DFT results

Calculations on the Al_Hf-Ta_Hf complex in monoclinic hafnium oxide (P2₁/c) (charge -1, spin 1/2, about C1 symmetry, nucleus: Hf with 7 O at 2.05 to 2.29 Å, 3.24 Å from the atom with the most spin) with HSE06 hybrid DFT (remark: hardly checked against measurements for such a metal; the isotropic part lacks core polarization) yield an isotropic ¹⁷⁷Hf hyperfine coupling a of -8.75 MHz and an axial ¹⁷⁷Hf hyperfine coupling b (A∥ = a + 2b) of 0.91 MHz.